Simulation summary

S migration along the Σ5 (210)[001] symmetric tilt grain boundary in fcc Ir by GGA-PBEsol (remark: the same calculation in r2SCAN missed its lab check) → Arrhenius activation energy for diffusion along [001], including any point-defect formation term 1.64 eV, Arrhenius activation energy for diffusion along [1-20], including any point-defect formation term 2.12 eV, activation energy in the easiest direction minus the bulk value -1.38 eV, activation energy in the easiest direction minus the bulk value, plus the segregation energy -3.26 eV
Si diffusion along the Σ3 (111)[1-10] symmetric tilt grain boundary in bcc Mo by RPBE (remark: the same calculation in r2SCAN missed its lab check) → Arrhenius activation energy for diffusion along [1-10], including any point-defect formation term 1.81 eV, Arrhenius activation energy for diffusion along [11-2], including any point-defect formation term 1.81 eV, activation energy in the easiest direction minus the bulk value -1.98 eV, activation energy in the easiest direction minus the bulk value, plus the segregation energy -2.84 eV
Ta diffusing along the Rh(111)/TiN(111) CSL interface (N termination), 16:13 heterointerface supercell, azimuthal angle 13.9°, misfit strain of -0.4% and -0.4% accommodated in TiN by RPBE (remark: the same calculation in r2SCAN missed its lab check; an idealized interface) → Arrhenius activation energy for diffusion along [-101], including any point-defect formation term 2.49 eV, Arrhenius activation energy for diffusion along [1-21], including any point-defect formation term 2.49 eV, activation energy in the easiest direction minus the bulk value -0.96 eV, activation energy in the easiest direction minus the bulk value, plus the segregation energy -1.89 eV
N migration along the Σ5 (210)[001] symmetric tilt grain boundary in fcc Ag by RPBE (remark: the same calculation in r2SCAN missed its lab check) → Arrhenius activation energy for diffusion along [001], including any point-defect formation term 0.23 eV, Arrhenius activation energy for diffusion along [1-20], including any point-defect formation term 0.25 eV, activation energy in the easiest direction minus the bulk value -0.27 eV, activation energy in the easiest direction minus the bulk value, plus the segregation energy -0.57 eV
P diffusion along the coincident-site Cu(111)/Si3N4(0001) heterointerface (β-Si3N4), 9:1 heterointerface supercell, azimuthal angle 0°, misfit strain of -0.3% and -0.3% accommodated in Si3N4 by r²SCAN (remark: this method missed its lab check; an idealized interface) → Arrhenius activation energy for diffusion along [-101], including any point-defect formation term 1.60 eV, Arrhenius activation energy for diffusion along [1-21], including any point-defect formation term 1.60 eV
diffusive transport of sulfur along the Σ3[1-10](112) symmetric tilt GB in rhodium (fcc) by RPBE (remark: the same calculation in r2SCAN missed its lab check) → Arrhenius activation energy for diffusion along [1-10], including any point-defect formation term 0.71 eV, Arrhenius activation energy for diffusion along [11-1], including any point-defect formation term 2.11 eV, activation energy in the easiest direction minus the bulk value -1.37 eV, activation energy in the easiest direction minus the bulk value, plus the segregation energy -2.52 eV
Ge diffusion along the coincidence interface of Rh(111) with O-terminated α-quartz SiO2(0001), matched at 13:4 surface cells, rotated by 13.9°, SiO2 strained by -1.5% and -1.5% by r²SCAN (remark: this method missed its lab check; an idealized interface; metastable, as the host can rebuild around the defect) → Arrhenius activation energy for diffusion along [-101], including any point-defect formation term 1.87 eV, Arrhenius activation energy for diffusion along [1-21], including any point-defect formation term 1.87 eV, activation energy in the easiest direction minus the bulk value -1.21 eV
B diffusing along the Cu(111)/TiN(111) CSL interface (N termination), 4:3 heterointerface supercell, azimuthal angle 30°, misfit strain of -2.4% and -2.4% accommodated in TiN by r²SCAN (remark: this method missed its lab check; an idealized interface) → Arrhenius activation energy for diffusion along [-101], including any point-defect formation term 1.00 eV, Arrhenius activation energy for diffusion along [1-21], including any point-defect formation term 1.00 eV, activation energy in the easiest direction minus the bulk value 0.04 eV, activation energy in the easiest direction minus the bulk value, plus the segregation energy -1.14 eV